{"formula": "Sn₂HfF₈", "sg": "C2/m", "xc": "DFT (LDA)", "hole effective mass (harmonic mean over directions) [m_e]": 0.943}
{"formula": "Be₄CdTe₅", "sg": "I4̄m2", "xc": "DFT (PBEsol)", "hole effective mass (harmonic mean over directions) [m_e]": 0.313, "VRH shear modulus G [GPa]": 31.53, "Young's modulus (Voigt–Reuss–Hill average) [GPa]": 79.61, "elastic tensor component C11 [GPa]": 102.9, "elastic tensor component C12 [GPa]": 21.34}
{"formula": "Fr₂NaAlF₆", "sg": "Fm3̄m", "xc": "DFT (PBEsol)", "remark": "doubtful", "hole effective mass (harmonic mean over directions) [m_e]": 2.964}
{"formula": "Na₂BeGeS₄", "sg": "I4̄", "xc": "HLE17", "hole effective mass (harmonic mean over directions) [m_e]": 0.858}
{"formula": "MgZn₇S₄Se₄", "sg": "P3m1", "xc": "DFT (r2SCAN)", "hole effective mass (harmonic mean over directions) [m_e]": 0.485}
{"formula": "BaBi₂O₆", "sg": "P3̄1m", "xc": "mTASK", "hole effective mass (harmonic mean over directions) [m_e]": 2.025}
{"formula": "InAlWO₆", "sg": "P3̄1c", "xc": "DFT (r2SCAN)", "hole effective mass (harmonic mean over directions) [m_e]": 1.770}
{"formula": "GePtS₃Se", "sg": "C2/m", "xc": "DFT (PBEsol)", "hole effective mass (harmonic mean over directions) [m_e]": 0.513, "VRH shear modulus G [GPa]": 34.56, "Young's modulus (Voigt–Reuss–Hill average) [GPa]": 85.54, "Hill-averaged Poisson ratio": 0.237, "polycrystalline longitudinal sound velocity [km/s]": 4.079}
{"formula": "Zr2TaNb5Se12", "sg": "P1", "xc": "DFT (r2SCAN)", "remark": "doubtful", "hole effective mass (harmonic mean over directions) [m_e]": 4.260}
{"formula": "ordered Ba₀.₂₅Sr₀.₇₅O₂", "sg": "Immm", "xc": "DFT (PBEsol)", "hole effective mass (harmonic mean over directions) [m_e]": 2.458, "highest Γ-point phonon frequency of the simulation cell [cm⁻¹]": 934.5}
{"formula": "SrGeN₂", "sg": "I4̄2d", "xc": "DFT (r2SCAN)", "hole effective mass (harmonic mean over directions) [m_e]": 1.021}
{"formula": "Mg₂Sc₃AlO₈", "sg": "R3̄m", "xc": "DFT (r2SCAN)", "remark": "doubtful", "hole effective mass (harmonic mean over directions) [m_e]": 1.189}
{"formula": "CdPb₃Ga₄O₁₀", "sg": "P1", "xc": "DFT (r2SCAN)", "remark": "doubtful", "hole effective mass (harmonic mean over directions) [m_e]": 2.386}
{"formula": "K4OBrI", "sg": "I4mm", "xc": "DFT (PBEsol)", "remark": "doubtful", "hole effective mass (harmonic mean over directions) [m_e]": 1.509}
{"formula": "Ca₂AlTaO₆", "sg": "Fm3̄m", "xc": "DFT (LDA)", "hole effective mass (harmonic mean over directions) [m_e]": 1.116}
{"formula": "Rb₂NaAlH₆", "sg": "Fm3̄m", "xc": "DFT (LDA)", "hole effective mass (harmonic mean over directions) [m_e]": 0.875}
{"formula": "CsRbZnTe", "sg": "F4̄3m", "xc": "PBEsol+D3(BJ)", "hole effective mass (harmonic mean over directions) [m_e]": 0.691, "VRH shear modulus G [GPa]": 7.54, "Young's modulus (Voigt–Reuss–Hill average) [GPa]": 19.72, "elastic tensor component C11 [GPa]": 20.89, "elastic tensor component C12 [GPa]": 15.21}
{"formula": "AgAlSeTe", "sg": "Cc", "xc": "DFT (PBEsol)", "hole effective mass (harmonic mean over directions) [m_e]": 0.250, "VRH shear modulus G [GPa]": 17.98, "Young's modulus (Voigt–Reuss–Hill average) [GPa]": 48.66, "Hill-averaged Poisson ratio": 0.353, "polycrystalline longitudinal sound velocity [km/s]": 3.872, "isotropic aggregate VS [km/s]": 1.845}
{"formula": "NbOFBr₂", "sg": "C2", "xc": "r²SCAN+D3(BJ)", "hole effective mass (harmonic mean over directions) [m_e]": 1.687}
{"formula": "LuSbI₆", "sg": "C2", "xc": "rVV10", "hole effective mass (harmonic mean over directions) [m_e]": 0.869, "VRH shear modulus G [GPa]": 7.59, "Young's modulus (Voigt–Reuss–Hill average) [GPa]": 19.36, "Hill-averaged Poisson ratio": 0.276}
{"formula": "LuMoN₃", "sg": "Cmcm", "xc": "DFT (r2SCAN)", "hole effective mass (harmonic mean over directions) [m_e]": 0.719}
{"formula": "BAl3P3As", "sg": "Pm", "xc": "r²SCAN+SOC", "hole effective mass (harmonic mean over directions) [m_e]": 0.368}
{"formula": "Ca2HfOS3", "sg": "Immm", "xc": "LAK", "hole effective mass (harmonic mean over directions) [m_e]": 0.604}
{"formula": "MgZnGeSeS₃", "sg": "P1", "xc": "DFT (PBEsol)", "hole effective mass (harmonic mean over directions) [m_e]": 0.459, "VRH shear modulus G [GPa]": 22.06, "Young's modulus (Voigt–Reuss–Hill average) [GPa]": 55.84, "highest Γ-point phonon frequency of the simulation cell [cm⁻¹]": 374.2, "formation energy referenced to the I4̄ phases of MgZnGeS₄ and MgZnGeSe₄ [meV per atom]": 2.460, "Hill-averaged Poisson ratio": 0.266}